Simulation summary

Ti3Mg2 (space group #166), ε_biax = -2.4% in the (0001) plane
functional: r2SCAN-L
calculated energy gap: 0.00 eV

LaYPd2 (space group #38)
functional: GAM
remark: doubtful: it relaxed to a cell whose proportions differ from the given one's by over 8%
enthalpy of formation: -0.61 eV per atom

Na2CsNbO4 (space group #121), ε_biax = -3% in the (001) plane, all other strains zero
functional: BLYP+D3(BJ)
E_strained − E_unstrained: 13.41 meV per atom
average in-plane stress (tensile positive): -4.394 GPa

NbRuCu (space group #194)
functional: MACE-MPA-0 (machine-learned potential)
enthalpy of formation: 0.03 eV per atom

Rb2TeS2 (space group #36), ε_biax = +3% in the (001) plane
functional: PET-OMAD-S+D3(BJ) (machine-learned potential)
V/N: 29.5 Å3/atom

NaCl-type strontium oxide, under an applied pressure of 12 GPa
functional: r2SCAN
calculated lowest direct bandgap: 3.736 eV
measured: SrO (NaCl structure, Fm-3m) at ambient pressure: smallest direct gap = 5.79 eV (2 K, at X)

InAl7N5AsP2 (space group #6)
functional: SOGGA11
remark: without LO-TO splitting
highest-frequency Γ mode without LO–TO splitting: 725 cm⁻¹

SnSiTe3 (space group #162)
functional: r2SCAN+rVV10
V/N: 31.4 Å3/atom

Ni5Cu (space group #123)
functional: PBEsol+DMFT
long-time d-shell moment in the paramagnet (maximum over sites): 0.324 μB
largest instantaneous d-shell moment m_inst: 1.042 μB
ratio of the quasiparticle effective mass to the band mass: 2.251

Ti2WAl3 (space group #164)
functional: WC
near-Fermi-level density of states (DOS, window half-width ≈ 0.2 eV): 0.362 states/eV per atom

Cd7S4Se3 (space group R3m)
functional: r2SCAN+D4
direction-averaged hole mass mh (harmonic mean): 0.395 m_0

AgCaYF6 (space group #143)
functional: r2SCAN
remark: doubtful
direction-averaged hole mass mh (harmonic mean): 7.001 m_0

AgGaSe2 (space group P-4m2)
functional: rev-vdW-DF2
enthalpy of formation: -0.37 eV per atom
measured: AgGaSe2 (I-42d): formation enthalpy = -239.4 kJ/mol (298 K, EMF)

MgY2GeN4 (space group #121)
functional: vdW-DF-cx
incompressibility: 99 GPa

LaYMn2Co2Sb4 (space group #21)
functional: PBEsol
near-Fermi-level density of states (DOS, window half-width ≈ 0.2 eV): 1.007 states/eV per atom
spin polarization around the Fermi energy: -49.59 %
maximum spin magnetic moment on a single atom: 2.937 μB

LuRh3B2 (space group #191)
functional: PET-MAD-S 1.6 (machine-learned potential)
V/N: 12.8 Å3/atom

RuPd3 (space group #221)
functional: HISS+SOC
calculated energy gap: 0.00 eV

CoCu2In2 (space group P3m1), on the lattice of CoAu2In2
functional: WC
near-Fermi-level density of states (DOS, window half-width ≈ 0.2 eV): 0.902 states/eV per atom
spin polarization around the Fermi energy: -53.07 %
maximum spin magnetic moment on a single atom: 1.228 μB

CMo2 (space group P-3m1), +0.75% biaxial strain in the (10-10) plane
functional: HSE06
near-Fermi-level density of states (DOS, window half-width ≈ 0.2 eV): 0.388 states/eV per atom
mean Fermi speed: 7.605 10⁵ m/s
E_strained − E_unstrained: 2.766 meV per atom
average in-plane stress (tensile positive): 4.676 GPa

Li2ThSnSe4 (space group #10), ε_biax = -1% in the (001) plane
functional: PBEsol
lowest zone-center optical phonon frequency (negative if imaginary): 37.40 cm⁻¹

NiCuAl (space group #44)
functional: PET-OMat-S (machine-learned potential)
enthalpy of formation: -0.35 eV per atom

TiSi3C4 (space group #156), under an applied pressure of 2.5 GPa
functional: GFN1-xTB (tight binding)
V/N: 11.2 Å3/atom

D03 Fe3Ga (space group #225)
functional: PBEsol
near-Fermi-level density of states (DOS, window half-width ≈ 0.2 eV): 0.820 states/eV per atom
mean Fermi speed: 2.551 10⁵ m/s
spin polarization around the Fermi energy: -38.95 %
maximum spin magnetic moment on a single atom: 2.412 μB
measured: ordered moment = 1.5 μB (for Fe, 298 K, site A)

TaMn4Ru (space group #216), ε_biax = +2% in the (111) plane, all other strains zero
functional: HISS
calculated energy gap: 0.00 eV